DFT results

| formula | case | functional | remark | quadrupole coupling C_Q of ¹⁷O [MHz] |
|---|---|---|---|---|
| amorphous InGaZnO4 | O atom (bonded to 2 In, 1 Ga and 1 Zn; 3.07 Å from the defect) at an O vacancy holding two H (charge +2; as one H on metal and a hydroxyl; the missing O was bonded to 1 Ga and 3 Zn; nearest metals Zn at 1.8 Å, Zn at 1.9 Å, Zn at 2.7 Å, Ga at 3.1 Å and In at 3.4 Å) | HSE06 on r2SCAN geometries | such values missed their lab check; a learned potential made the glass | -1.45 |